{"compound": "tetragonal Rb₂CdSnTe₄", "space_group": "I4̄2m", "method": "r²SCAN", "m_h* (harmonic average over directions) [m_0]": 0.758}
{"compound": "monoclinic B₃PAsSb", "space_group": "Cm", "method": "r²SCAN", "m_h* (harmonic average over directions) [m_0]": 0.238}